First-principles data

We ran r2SCAN+U (on a learned potential's structures, which DFT didn't relax again where its forces were small, with any size correction from that potential's own relaxations) on monoclinic TiFeO3 (Cc) and found that its interstitial H migration barrier along the lowest-energy path is 0.488 eV.

When Sm(IO3)3 (P21/c) is calculated with r2SCAN (on a learned potential's structures, which DFT didn't relax again where its forces were small, with any size correction from that potential's own relaxations) (remark: here with no correction for the supercell's size), the interstitial H migration barrier along the lowest-energy path is 0.579 eV.